Compound	Symmetry	System	Method	Result
Mg$_2$GaBiO$_6$	R3	biaxially strained by -1.5% in the (10$\bar{1}$0) plane	mBEEF	theoretical direct gap E$_g$,dir 1.926 eV
lithium orthotantalate	I$\bar{4}$2m	-	r²SCAN+D3(BJ)	⟨ε$_∞$⟩ 2.955; static refractive index n(0) averaged over directions 1.719; birefringence Δn (n$_e$ − n$_o$) -0.013
Pt2Mo-type VNi2	Immm	-	GAM	D(E) averaged from about 0.2 eV below to about 0.2 eV above E$_F$ 0.961 states/eV per atom; mean carrier speed at the Fermi energy 3.086 10⁵ m/s
Ru2C	Pnnm	-	DFT-PBEsol	D(E) averaged from about 0.2 eV below to about 0.2 eV above E$_F$ 1.020 states/eV per atom
LaHf$_2$Zn	P4/mmm	-	DFT (r2SCAN)	E$_{form}$ 0.06 eV/atom
V$_2$TiSiC$_4$	P3m1	in the unit cell of Ta$_2$TiSiC$_4$	DFT (r2SCAN)	D(E) averaged from about 0.2 eV below to about 0.2 eV above E$_F$ 0.538 states/eV per atom
NiAg$_4$Cu$_2$	I4/mmm	-	DFT (r2SCAN)	E$_{form}$ 0.24 eV/atom
Pb$_4$SnS$_3$Se$_2$	Imm2	-	PET-OMat-S (machine-learned potential)	V/N 27.9 Å3/atom
Ga2BiSbO8	Immm	-	DFT (r2SCAN)	ρ 7.368 g/cm3; nearest-neighbor distance averaged over all atoms 1.993 angstrom; unit-cell parameter a 6.284 angstrom; b-axis length 6.462 angstrom; c 6.639 angstrom; mean Ga-site bond distance (CN = 6) 1.992 angstrom
MgBeGe$_2$P$_4$	I$\bar{4}$	biaxially strained by -1.2% in the (001) plane	DFT (LDA)	energy relative to the unstrained structure 2.173 meV/atom; ⟨σ$_∥$⟩ (tension positive) -1.516 GPa
NaSr$_2$LaSe$_4$	P2/m	-	hybrid DFT (HSE06)	theoretical direct gap E$_g$,dir 2.279 eV
B19 MoRh	-	shear strain of +4.5% between the [100] and [001] directions	DFT (LDA)	D(E) averaged from about 0.2 eV below to about 0.2 eV above E$_F$ 0.745 states/eV per atom; mean carrier speed at the Fermi energy 4.927 10⁵ m/s; energy relative to the unstrained structure 12.73 meV/atom; shear stress component 6.343 GPa